Formula, Space group, Functional, Long-wavelength index of refraction, ion-clamped dielectric constant, Refractive index at 589 nm, Δn(λ → ∞), Birefringence at 589 nm, "E_onset (direct absorption, α = 1/μm) [eV]"
monoclinic ordered Na0.5Li0.5PrTe2, P2/m, r2SCAN+rVV10 shifted to the HSE06 gap, 2.73, 7.46, 3.21, 0.146, 0.279, 2.51